DFT results

Compound; Space group; System; Method; Remark; Result
RbBrF2; #166; -; hybrid DFT (HSE06); -; volume 27.8 Å³/atom
CoW; #221; -; hybrid DFT (HSE06); not the ground state; calculated band gap 0.00 eV
In2Cd2O5; #160; -; DFT-PBEsol; -; volume 14.7 Å³/atom
Ga2Ag3Ni3; #47; same cell size and shape as Ni3Cu3Ga2; hybrid DFT (HSE06); -; calculated band gap 0.00 eV